First-principles data

Formula  Symmetry  System  Method  Remark  Result
gas-phase dissociation C6H5Br⁺ → Ph + Br⁺  -  parent molecule: bromobenzene  ωB97M-V//ωB97X-D3(BJ)  not checked against measurements  dissociation energy at 0 K 6.34 eV
cleavage of bromine from surface-bound SiBrI2, with SiI2 and Br both staying adsorbed, on tetragonal WSi2(112) terminated by silicon  -  -  harmonic transition-state theory on rev-vdW-DF2  this method missed its lab check on barriers; the saddle has no imaginary mode on a rigid slab  log10 of the rate constant of the forward reaction in s⁻¹ at 200 °C 11.5; log10 of the rate constant of the forward reaction in s⁻¹ at 300 °C 11.6; log10 of the rate constant of the forward reaction in s⁻¹ at 400 °C 11.7
gaseous CoCl2(NMe3)⁻  -  triplet, anion of: dichloro(trimethylamine)cobalt  ωB97X-D3(BJ)  -  Hirshfeld charge q(Co) -0.06 e; partial charge per Cl atom (Hirshfeld) -0.46 e; Hirshfeld charge on the trimethylamine ligand -0.02 e; Hirshfeld spin population on the Co atom 1.92; Hirshfeld spin population ρ_spin of each Cl 0.03; Hirshfeld spin population on the trimethylamine ligand 0.02
clean (110) facet of W  -  reaction [C5H4N]* + MoO2Cl2 → Cl* + [C5H4N]MoO2Cl* at a full inhibitor layer of pyridine (bound by pyridine → C5H4N* + ½ H2; 4.7 per nm²), less one molecule per cell,, 1.48 nm² cell  optB88-vdW//r2SCAN+rVV10  not checked against measurements  adsorbed-product state energy with respect to the isolated reactants -1.98 eV
θ-TaN(0001) with a full layer of NH in the next N sites and adsorbed N2O  -  coverage 1.12 per nm², intact  rev-vdW-DF2  not checked against measurements; an idealized termination; at best metastable, as a reacted form is lower in r2SCAN+rVV10  E_ads (negative for stable adsorption) -0.16 eV
clean amorphous InGaZnO4 surface  -  surface Zn atom (bonded to 3 O, and to Cl of the adsorbate; 0.8 Å below the adsorbate-free surface's top heavy atom; one of 2 alike) beside reacted Cl2 (split into Cl (on Zn) and Cl (on O and Zn)), coverage 0.86 per nm²  r2SCAN+rVV10  one small patch, and a learned potential made the glass; other products may be lower  shortest Zn–O bond length 1.85 angstrom; longest Zn-O bond distance 2.02 angstrom; bond length between surface Zn and adsorbate Cl 2.28 angstrom
cubic CdS  F-43m  Ti interstitial, with the pure elements as reservoirs  rev-vdW-DF2 with HSE06 band edges  a lower state may be missing; an unsure finite-size correction; not checked against measurements  midgap formation energy -0.07 eV; favored charge state for the Fermi level at the gap center 3 e
Si-Si scission by OH⁻(aq) (Si model cluster: Si(OH)3-SiH3)  -  no further explicit waters, etchant at 1 mol/L, associative path  ωB97M-V/C-PCM//B3LYP-D4  this method missed its lab check; the change with temperature is unreliable; with so few waters the separated reactants lie too high, so the etchant seems too reactive  log10 k (Eyring, per bond, k in s⁻¹, 80 °C, 1 M etchant) 5.3
Rh  Fm-3m  Au_Rh at the ISF on the (111) plane  DFT (r2SCAN)  not checked against measurements  segregation energy at the site closest to the fault plane (negative = bound) -0.041 eV
cleavage of the MnO2–O bond in gas-phase MnO3  -  -  ωB97M-V//ωB97X-D3(BJ)  not checked against measurements; unsure, as CCSD(T) disagrees; the double hybrid and the other functionals disagree  bond cleavage energy at 0 K 3.48 eV
O-vacancy defect in a-In-Ga-Zn-O of metal composition In:Ga:Zn = 1:4:1 (atomic)  -  174-atom sample no. 4  hybrid DFT (HSE06)  a learned potential made the glass; not checked against measurements; the RPA puts such levels lower in energy  energy separation EC − ET for the +2/0 transition between the lowest-energy sites of the two charge states 0.26 eV
H/Si0.5Ge0.5(100)-(2×1) at a coverage of one H on each dimer atom  -  etch step (*Si)2Si(OH)2 + H2O(g) → (*Si)Si(OH)3 + *SiH (H2O breaking the Si-Si back bond; once the site has reacted with 1 H2O), at the Si that starts bonded to O at 1.64, O at 1.65, Si at 2.36 and Si at 2.36 Å, whose 2.36 Å bond breaks, 1.22 nm² cell  transition-state theory on r2SCAN+rVV10  this method missed its lab check on barriers; one random arrangement of the alloy  log10 of the reaction rate per free site in s⁻¹ from the gas phase at 1 Torr and 25 °C -12.4; log10 of the reaction rate per free site in s⁻¹ from the gas phase at 1 Torr and 250 °C -6.5; log10 of the reaction rate per free site in s⁻¹ from the gas phase at 1 Torr and 600 °C -3.2; common logarithm of the rate coefficient in s⁻¹ for crossing the barrier from the adsorbed state at 25 °C -10.0; common logarithm of the rate coefficient in s⁻¹ for crossing the barrier from the adsorbed state at 250 °C -0.8; common logarithm of the rate coefficient in s⁻¹ for crossing the barrier from the adsorbed state at 600 °C 4.1
NiAl(430)  Pm-3m  unreconstructed, vicinal to (110), second lowest-energy edge termination in PBEsol at midway chemical potentials, whose least coordinated atom is Ni with 8 neighbours, with 0.5 fewer Al atoms per period than the crystal and its terraces would have  RPBE on rescaled PBEsol geometries  not checked against measurements  surface energy σ (chemical potentials midway between the pure elements' limits) 1.7 J m⁻²
the reaction CH3O* → HCHO* + H* on Ni(111)  -  -  rev-vdW-DF2  this method missed its lab check  forward barrier Ea,fwd, referenced to the adsorbed reactant 0.88 eV
decomposition of adsorbed Al(C2H5)2F to adsorbed Al(C2H5)F and adsorbed C2H5 on Al/Rh-terminated RhAl(110)  -  -  optB88-vdW//rev-vdW-DF2  the same calculation in rev-vdW-DF2 missed its lab check  forward barrier Ea,fwd, referenced to the adsorbed reactant 0.19 eV; apparent activation barrier, referenced to the gas-phase reactant -1.70 eV
Al  Fm-3m  Cu-N pair (Cu on Al's site and interstitial N), 108-site supercell, 2.00 Å apart, sharing no host neighbours, N beside 3 Al  RPBE on rescaled r2SCAN geometries  not checked against measurements; takes r2SCAN's k-mesh correction, which is too large for this functional  pair binding energy (positive when binding is favorable) -0.517 eV